Calculated properties

Task: estimate the scalar-relativistic LDA result for an isolated pair of neutral Na and Pd atoms (lowest electronic state found, relative to the separate atoms) (remark: not checked against measurements).
Answer: interaction potential at an internuclear distance of 0.2 Å 9313.3 eV, interaction potential at an internuclear distance of 0.25 Å 5717.3 eV, interaction potential at an internuclear distance of 0.3 Å 3734.0 eV, interaction potential at an internuclear distance of 0.35 Å 2579.0 eV, interaction potential at an internuclear distance of 0.4 Å 1854.5 eV and interaction potential at an internuclear distance of 0.45 Å 1346.1 eV

Q: What does transition-state theory on r2SCAN+rVV10 give for the reaction P=O + H2O → P(OH)-OH of one molecule with one P=O bond in borophosphosilicate glass with three B and two P to 14 Si (modelled as Si28B6P4O75) (at one 1.46 Å bond picked for a low transition state, with the attacked P bonded to 4 O, and the double bond's O to 1 P) (remark: not checked against measurements; the glass is a bond-switching model; other bonds change too; a higher saddle may lie on the way; no tunnelling or back reaction)?
A: The pre-exponential factor including the ZPE term at 25 °C (log10 of the value in s⁻¹) is 13.9, the decadic logarithm of the rate coefficient in s⁻¹ for a molecule in the site neighbouring the bond at 400 °C is 8.8, the log10 of the number of reactions per bond per second at 400 °C when equilibrated with the gas at 1 bar is 1.8, the pre-exponential factor including the ZPE term at 400 °C (log10 of the value in s⁻¹) is 12.9, the decadic logarithm of the rate coefficient in s⁻¹ for a molecule in the site neighbouring the bond at 900 °C is 10.3 and the log10 of the number of reactions per bond per second at 900 °C when equilibrated with the gas at 1 bar is 3.0.